Formula & Theory & Result \\
\hline
O-covered Ru(0001) under a strain of +7% & r2SCAN (our DFT code, free layers: 2, k points: 12, layers: 4) & adsorption energy ΔE_O at θ = 1/4 ML -3.34 eV; O–surface stretching frequency at 1/4 ML 423 cm^-1 \\
oxygen adsorbed on a single atomic layer of molybdenum on platinum (111) subjected to +7% strain & PET-MAD (a learned potential) & adsorption energy ΔE_O at θ = 1/4 ML -6.09 eV; adsorption energy of oxygen on increasing the coverage from 1/4 to 1/2 ML -5.82 eV; energy of adsorption of additional oxygen from 1/2 up to 1 monolayer coverage -4.95 eV; O–surface stretching frequency at 1/4 ML 480 cm^-1 \\
oxygen adsorbed on a single atomic layer of cobalt on platinum (111) subjected to -2.5% strain & r2SCAN (VASP) & adsorption energy ΔE_O at θ = 1/4 ML -4.02 eV; adsorption energy of oxygen on increasing the coverage from 1/4 to 1/2 ML -2.96 eV; work function change at 1/4 ML 0.14 eV; O–surface stretching frequency at 1/4 ML 274 cm^-1 \\
oxygen on Co(0001) at -3% strain & BEEF-vdW (VASP) & adsorption energy ΔE_O at θ = 1/4 ML -2.46 eV; adsorption energy of oxygen on increasing the coverage from 1/4 to 1/2 ML -1.26 eV; energy of adsorption of additional oxygen from 1/2 up to 1 monolayer coverage -0.398 eV; work function change at 1/4 ML 0.80 eV \\
oxygen on Mg(0001) at -3% strain & PET-MAD (a learned potential) & adsorption energy ΔE_O at θ = 1/4 ML -5.44 eV; adsorption energy of oxygen on increasing the coverage from 1/4 to 1/2 ML -5.66 eV; energy of adsorption of additional oxygen from 1/2 up to 1 monolayer coverage -5.44 eV; O–surface stretching frequency at 1/4 ML 270 cm^-1 \\
oxygen on Pt(111) & PET-MAD (a learned potential) & adsorption energy ΔE_O at θ = 1/4 ML -2.10 eV; adsorption energy of oxygen on increasing the coverage from 1/4 to 1/2 ML -1.42 eV; energy of adsorption of additional oxygen from 1/2 up to 1 monolayer coverage -0.262 eV; O–surface stretching frequency at 1/4 ML 453 cm^-1 \\
oxygen adsorbed on Pd(111) with a subsurface Os layer & PET-MAD (a learned potential) & adsorption energy ΔE_O at θ = 1/4 ML -1.91 eV; adsorption energy of oxygen on increasing the coverage from 1/4 to 1/2 ML -1.24 eV; energy of adsorption of additional oxygen from 1/2 up to 1 monolayer coverage -0.11 eV; O–surface stretching frequency at 1/4 ML 444 cm^-1 \\
oxygen adsorbed on a single atomic layer of aluminum on molybdenum (110) subjected to -3% strain & PET-MAD (a learned potential) & adsorption energy ΔE_O at θ = 1/4 ML -5.33 eV; adsorption energy of oxygen on increasing the coverage from 1/4 to 1/2 ML -5.05 eV; energy of adsorption of additional oxygen from 1/2 up to 1 monolayer coverage -5.96 eV; O–surface stretching frequency at 1/4 ML 386 cm^-1 \\
niobium (110) surface with adsorbed O atoms & r2SCAN (our DFT code, free layers: 2, k points: 12, layers: 4, vacuum ang: 18) & adsorption energy ΔE_O at θ = 1/4 ML -4.98 eV; work function change at 1/4 ML -0.16 eV \\
O-covered Ir(111) under a strain of +2.5% & PET-MAD (a learned potential) & adsorption energy ΔE_O at θ = 1/4 ML -2.94 eV; adsorption energy of oxygen on increasing the coverage from 1/4 to 1/2 ML -2.27 eV; energy of adsorption of additional oxygen from 1/2 up to 1 monolayer coverage -1.07 eV; O–surface stretching frequency at 1/4 ML 442 cm^-1 \\
atomic oxygen on the Pb–Pb–Th(111) surface & PET-MAD (a learned potential) & adsorption energy ΔE_O at θ = 1/4 ML -2.87 eV; adsorption energy of oxygen on increasing the coverage from 1/4 to 1/2 ML -2.19 eV; energy of adsorption of additional oxygen from 1/2 up to 1 monolayer coverage -2.82 eV; O–surface stretching frequency at 1/4 ML 190 cm^-1 \\
O* on the Au(111)-supported Ag monolayer & HSE06 (our DFT code) & adsorption energy ΔE_O at θ = 1/4 ML 0.113 eV; work function change at 1/4 ML 1.42 eV \\